DFT results

crystal & symmetry & system & theory & remark & result \\
\hline
MgCd3S2Te2 & Fmm2 & - & r2SCAN & - & relative permittivity ε_r (electronic contribution, averaged over directions) 5.955; n_∞ (orientational average) 2.440 \\
Ag2 Cu1 Si1 Te4 & I4̄2m, tetragonal & - & r2SCAN & - & density ρ 5.914 g/cm³; avg. NN distance r_NN 2.606 angstrom; unit-cell parameter a 5.937 angstrom; lattice parameter c 13.03 angstrom; Cu-site bond length averaged over the 4 nearest neighbours 2.574 angstrom \\
Ag1 K4 Rb1 Sb2 & R3̄m, rhombohedral & - & SevenNet-0+D3(BJ) (machine-learned potential) & - & elastic tensor component C44 5.44 GPa; ν (Hill average) 0.305 \\
C1 Ge6 Sn1 & P3m1, trigonal & +1.5% uniaxial strain along [0001] & MACE-MPA-0 (machine-learned potential) & without LO-TO splitting & ω_max(Γ) 428 cm^-1 \\
Ba2 Cu1 P2 Pd1 & P6̄m2, hexagonal & - & PET-OMat-S (machine-learned potential) & - & average volume per atom 24 Å^3/atom \\
As1 Sb1 Se1 Y3 & C2, monoclinic & - & PBEsol & - & average DOS within approximately ±0.4 eV of the Fermi level 0.299 states/eV per atom; highest Γ-point phonon frequency of the simulation cell 221.6 cm^-1; mixing enthalpy with respect to Immm Y₃Sb₂Se and Immm Y₃As₂Se 15.62 meV/atom \\
Pd2PtSn & P4/mmm & -1.5% biaxial strain in the (001) plane & HSE06 & - & calculated E_gap 0.0 eV \\
As2 Cu3 K2 Rb1 & R3̄m, rhombohedral & - & PBEsol & - & electron effective mass 0.34 m₀ \\
Ag1 Au1 Ba1 Sr1 & F4̄3m, cubic & - & HISS & - & calculated E_gap 0.0 eV \\
Cl1 Po1 & C2/m, monoclinic & - & rVV10 & - & average volume per atom 31 Å^3/atom \\
Rh1 Sc5 & C2/m, monoclinic & - & HSE06 & - & ΔH_f -0.4 eV per atom \\
Ba2 Ca2 Ge1 S8 Si1 & Pm, monoclinic & - & HSE06 & - & calculated lowest direct bandgap 3.732 eV \\
In3 Ti4 & P6/mmm, hexagonal & - & PBEsol & - & average volume per atom 19 Å^3/atom \\
C54 RuAl₂ & - & +1.5% uniaxial strain along [010] & r2SCAN & - & average volume per atom 14 Å^3/atom \\
Al1 Ga1 N3 Sc1 & I4mm, tetragonal & at 5 GPa & DD-PBE0 & - & calculated lowest direct bandgap 1.502 eV \\
Zr2N & I41/amd & - & WC & - & average DOS within approximately ±0.2 eV of the Fermi level 0.407 states/eV per atom \\